Computed values

1. V2Ni7Ge (vanadium nickel germanide) in C2/m: DFT-r2SCAN enthalpy of formation -0.23 eV per atom
2. Fe2GeO4F in C2/c: r2SCAN+U density 4.43 g/cc, decomposition energy ΔE_d (compound minus competing phases) 69 meV per atom